{"formula": "gaseous Zn(NMe2)", "case": "name: (dimethylamido)zinc", "xc": "ωB97X-D3(BJ)", "Zn-N distance [Å]": 1.859}